Computed values

With TM, we obtain for VNi in P4/mmm a density of states within about 0.4 eV of the Fermi level of 0.939 states/eV per atom.
With r2SCAN, we obtain for InAg2CuBa in I4mm, #107 a volume of 24.4 Å³ per atom.
With HSE06, we obtain for In3As2Sb in Immm, #71 (+2% biaxial strain in the (001) plane) a calculated band gap of 0.00 eV.
With SCAN+rVV10, we obtain for V2Ta2C3 in R3m, #160 (remark: doubtful: it includes the strain energy of another functional's geometry) an energy of formation of -0.52 eV per atom.
Calculations on C22H8S6 in P-1, #2 (at 1 GPa) with HISS yield a mean electron mass of 7.10 electron masses.
Calculations on Al2Zn2Ti2Hf in C2/m, #12 (+1.5% biaxial strain in the (001) plane) with r2SCAN yield a longest distance from Ti to its first shell of neighbours of 2.966 Å and a strain normal to the (001) plane of -0.990 %.
With mTASK, we obtain for Ga4Co5Fe in P4/mmm, #123 (+1.6% biaxial strain in the (100) plane) a net moment of 0.63 μB per atom.
Calculations on C2F6Hg2O6S2 in P-1, #2 (at 6 GPa) with rVV10 (remark: doubtful: the cell isn't fully relaxed) yield a lowest optical phonon at the zone centre (negative if imaginary) of 34.90 cm⁻¹.
With r2SCAN, we obtain for YCa3NP2 in Immm, #71 (+1.5% uniaxial strain along [001]) a calculated smallest direct gap of 1.169 eV.
With SCAN+rVV10, we obtain for Ga2TeSe4 in I4/m a volume of 25.8 Å³ per atom.
With RPA@r2SCAN, we obtain for ordered HfS1.5Te0.5 in P3m1, #156 an energy of formation of -1.57 eV per atom.
Calculations on Sn4CaSrO10 in P1, #1 with r2SCAN yield a mean electron mass of 0.32 electron masses.